crystal	space group	case	method	result
Nb₃Ta₂ZrN₆	Pm, no. 6	-	rev-vdW-DF2	electronic DOS in a window of about ±0.4 eV centered on the Fermi energy 0.273 states/eV per atom
ZrHf₂S₆	C2/m, no. 12	two-dimensional structure, 1 ML	MACE-MPA-0+D3(BJ) (machine-learned potential)	ΔHf -1.6 eV per atom
CsCl	-	(110) film, about 8 Å thick, with Ag for the outermost Cs	PBE0@PBE	electron affinity (EA) 5.5 eV
Hf₂CN	P4/mmm, no. 123	substitutional S on the N site, 25% S doping	PBE	electronic DOS in a window of about ±0.4 eV centered on the Fermi energy 0.251 states/eV per atom